Computed values

We ran rev-vdW-DF2//r2SCAN+rVV10 on the reaction HF(g) → HF(surface, split or whole) on SiO₂(0001) (α-quartz, 9.7 geminal silanols per nm² as prepared) after adsorption of HF to a coverage of 4.2 per nm² (1.44 nm² slab cell) (remark: not checked against measurements; a rebuilt layer, which a real surface needn't reach) and found that its ΔE_r averaged over coverage from 0 to this value is -0.69 eV and its interval-averaged reaction energy (coverage from 2.8/nm² to the current coverage) is -0.70 eV.
When the reaction 1/2 O2(g) → O(surface) on initially bare diamond(100), with symmetric dimers (2×1), after adsorbing 1.0 O per nm² (1.01 nm² cell) is calculated with r2SCAN+rVV10 (remark: this method missed its lab check on metals; r2SCAN+rVV10's magnetism here may be an artefact), the ΔE_r averaged over coverage from 0 to this value is -2.26 eV.
When the reaction OH(surface) + HBr(g) → Br(surface) + H2O(g) on hydroxylated monoclinic HfO2(-111), with 2.3 terminal OH and 2.3 bridging OH per nm², after replacing 1.5 OH per nm² by Br (1.31 nm² cell) is calculated with RPBE//r2SCAN+rVV10 (remark: not checked against measurements), the ΔE_r averaged over coverage from 0 to this value is -0.40 eV and the interval-averaged reaction energy (coverage from 0.8/nm² to the current coverage) is -0.49 eV.
When the reaction HF(g) → HF(surface, split or whole) on pristine MgO(100) after adsorption of 8.5 HF/nm² (1.41 nm² slab cell) is calculated with HSE06//r2SCAN+rVV10 (remark: not checked against measurements; a rebuilt layer, which a real surface needn't reach), the ΔE_r averaged over coverage from 0 to this value is -1.68 eV and the interval-averaged reaction energy (coverage from 5.7/nm² to the current coverage) is -1.48 eV.
When the reaction H(g) → H(surface) on initially clean Pd(111) after adsorption of 1.3 H atoms per nm² (0.79 nm² slab cell) is calculated with r2SCAN+rVV10 (remark: this method missed its lab check; its electronic state is in doubt; r2SCAN+rVV10's magnetism here may be an artefact), the ΔE_r averaged over coverage from 0 to this value is -2.97 eV.
When the reaction HCl(g) → Cl(surface) + 1/2 H2(g) on initially unpassivated TiN(100) with chlorine adsorbed to an areal density of 1.4 atoms/nm² (0.71 nm² slab cell) is calculated with r2SCAN+rVV10 (remark: not checked against measurements), the ΔE_r averaged over coverage from 0 to this value is -1.89 eV.
We ran rev-vdW-DF2//r2SCAN+rVV10 on the reaction 1/2 S2(g) → S(surface) on initially clean Cu(111) after adsorption of 1.5 S atoms per nm² (0.66 nm² slab cell) (remark: r2SCAN+rVV10 missed its lab check) and found that its ΔE_r averaged over coverage from 0 to this value is -1.98 eV.
We ran RPBE//r2SCAN+rVV10 on the reaction OH(surface) + HBr(g) → Br(surface) + H2O(g) on hydroxylated monoclinic ZrO₂ (1̄11) slab, 4.5 bridging OH per nm², 3.0 OH per nm² replaced by Br (1.33 nm² slab cell) (remark: not checked against measurements) and found that its ΔE_r averaged over coverage from 0 to this value is -0.40 eV and its interval-averaged reaction energy (coverage from 1.5/nm² to the current coverage) is -0.22 eV.
We ran RPBE//r2SCAN+rVV10 on the reaction 1/2 H2(g) → H(surface) on H/Ge(100), coverage 6.3 H nm⁻², adsorbed on the clean p(2×2) buckled-dimer reconstruction (1.28 nm² slab cell) (remark: r2SCAN+rVV10 missed its lab check on metals) and found that its ΔE_r averaged over coverage from 0 to this value is -0.38 eV and its interval-averaged reaction energy (coverage from 4.7/nm² to the current coverage) is -0.40 eV.
We ran r2SCAN+rVV10 on the reaction O(surface) + 2 HF(g) → 2 F(surface) + H2O(g) on clean (101) surface of anatase TiO₂ with 0.9 O nm⁻² exchanged for F at a ratio of 2 F per O (1.16 nm² slab cell) (remark: not checked against measurements) and found that its ΔE_r averaged over coverage from 0 to this value is -1.55 eV.
We ran RPBE//r2SCAN+rVV10 on the reaction O(surface) + 2 HBr(g) → 2 Br(surface) + H2O(g) on Br-substituted β-Ga₂O₃(010) (rearranged, initially clean, 5.1 O replaced per nm², 2 Br per replaced O) (1.37 nm² slab cell) (remark: not checked against measurements; a rebuilt layer, which a real surface needn't reach) and found that its ΔE_r averaged over coverage from 0 to this value is -1.21 eV and its interval-averaged reaction energy (coverage from 2.9/nm² to the current coverage) is -0.38 eV.
When the reaction OH(surface) + HF(g) → F(surface) + H2O(g) on 4H-SiC(0001) surface with one OH on every topmost Si atom, after substitution of F for 1.0 OH per nm² (0.98 nm² slab cell) is calculated with RPBE//r2SCAN+rVV10 (remark: r2SCAN+rVV10 missed its lab check on metals; on the hexagonally stacked one of this polytype's two terraces; the starting surface has a lower form), the ΔE_r averaged over coverage from 0 to this value is -0.30 eV.